Calculated properties

isolated (100)-oriented ZnO film with 6 cation layers, taken from the body-centred tetragonal P42/mnm structure, planes indexed in a 5.5 × 5.5 × 3.3 Å lattice, (2×1) surface mesh, loading of 2 H2O/36 Å² on each face by r²SCAN+rVV10 (remark: not checked against measurements) => average bond length d_avg in cation layer 1 from the surface (mean of both sides of the slab) 1.982 Å, average bond length d_avg in cation layer 2 from the surface (mean of both sides of the slab) 1.969 Å, average bond length d_avg in cation layer 3 from the surface (mean of both sides of the slab) 1.968 Å
free-standing α-PbO2-type (Pbcn) SnO2(110) slab with 4 cation layers, Miller indices referred to a 4.7 × 5.7 × 5.2 Å cell, 2 HF adsorbed per 39 Å² surface cell on each side by r²SCAN+rVV10 (remark: not checked against measurements) => average bond length d_avg in cation layer 1 from the surface (mean of both sides of the slab) 2.052 Å, average bond length d_avg in cation layer 2 from the surface (mean of both sides of the slab) 2.063 Å
vacuum-separated Hf0.5Zr0.5O2 (001) slab containing 6 cation planes and constructed from the tetragonal structure (space group P42/nmc), 3.6 x 3.6 x 5.2 Å reference cell for hkl, interleaved Hf and Zr planes, top and bottom surfaces each with 1 HF adsorbed per 26 Å² cell by r²SCAN+rVV10 (remark: not checked against measurements; the film left that phase as it relaxed, and what it became depends on the search; sensitive to the arrangement of H) => bond length averaged over cation layer 1 counting inward from the surface with the higher vacuum level E_vac 2.094 Å, bond length averaged over cation layer 2 counting inward from the surface with the higher vacuum level E_vac 2.115 Å, bond length averaged over cation layer 3 counting inward from the surface with the higher vacuum level E_vac 2.117 Å, bond length averaged over cation layer 4 counting inward from the surface with the higher vacuum level E_vac 2.117 Å, bond length averaged over cation layer 5 counting inward from the surface with the higher vacuum level E_vac 2.116 Å, bond length averaged over cation layer 6 counting inward from the surface with the higher vacuum level E_vac 2.092 Å
anatase TiO2 (100) (bulk I41/amd, free-standing slab, 8 cation layers), 2×1 slab, coverage of 4 NH3 per 72 Å² on each face by r²SCAN+rVV10 (remark: not checked against measurements) => average bond length d_avg in cation layer 1 from the surface (mean of both sides of the slab) 1.930 Å, average bond length d_avg in cation layer 2 from the surface (mean of both sides of the slab) 1.952 Å, average bond length d_avg in cation layer 3 from the surface (mean of both sides of the slab) 1.942 Å, average bond length d_avg in cation layer 4 from the surface (mean of both sides of the slab) 1.946 Å